DFT results

At the r²SCAN level, Ca<sub>3</sub>Sn<sub>5</sub> (Cmcm, No. 63) shows a density of 5.236 g/cm³, a mean distance to the nearest neighbour of 3.110 Å, a lattice constant a of 10.32 Å, a lattice constant b of 8.315 Å, a lattice constant c of 10.55 Å and a mean distance from Ca to its 9 nearest neighbours of 3.391 Å.